| compound | symmetry | system | method | remark | result | experiment |
|---|---|---|---|---|---|---|
| SrO | P63/mmc | (10-11) surface, 11.9 Å film | r²SCAN+SOC | - | computed bandgap 2.2 eV | bulk SrO (Fm-3m): band gap = 5.8 eV |
| ZrPdIn₂ | - | (001) film, about 10 Å thick (on the ordered crystal's own axes) | MVS | - | work function Φ 4.1 eV | - |
| tetragonal Y₂Ti₂O₅S₂ | #139 | - | PBEsol | - | volume 15 Å3/atom | - |
| tetragonal Na₃LiBe₄Sb₄ | #107 | - | r2SCAN | - | harmonic mean of the directional hole effective masses 0.258 m_e; ΔE_mix vs. P4/nmm NaBeSb and P4/nmm LiBeSb 9.213 meV atom⁻¹ | - |
| ZrNi₂Si | - | (10-10) film, about 10 Å thick (on the ordered crystal's own axes) | HSE06 | - | density of states N(E) averaged over approximately EF ± 0.2 eV 0.471 states/eV per atom | - |
| monoclinic La₃Pt₄Ga₄ | #12 | point defect Ni_Pt (6-fold site), 1 in 12 | PBEsol | - | substitution energy 1.2 eV | - |
| tetragonal BaSr₂Zn | #99 | (110) slab, 5.7 Å film | r²SCAN+SOC | doubtful: it includes the strain energy of another functional's geometry | surface energy γ 0.4 J/m2 | - |
| trigonal NiCuAl₃ | #156 | point defect Cu_Al[0] (next to 6 Al, 3 Cu and 3 Ni), 30-atom cell | PBEsol | - | density of states N(E) averaged over approximately EF ± 0.4 eV 0.223 states/eV per atom | - |
| HfSn4SSe9 | - | As substituting for Se (site 2 of 9) in a sheet, 1 in 18 | HSE06 | doubtful: it includes the strain energy of another functional's geometry | substitution energy 2.4 eV | - |
| cubic Mg₃CdS₄ | #215 | point defect Te_S, 1 in 16 | HSE06 | - | computed largest spacing between adjacent energy levels near the Fermi level 3.209 eV; computed HOMO-LUMO gap 3.209 eV | - |
| beta-WP₂ | - | - | HSE12s | - | density of states N(E) averaged over approximately EF ± 0.4 eV 0.135 states/eV per atom | - |
| hexagonal Y₈Ru | #189 | point defect Vac_Y[0] (13-fold site), 27-atom cell | PBEsol | - | density of states N(E) averaged over approximately EF ± 0.4 eV 1.300 states/eV per atom | - |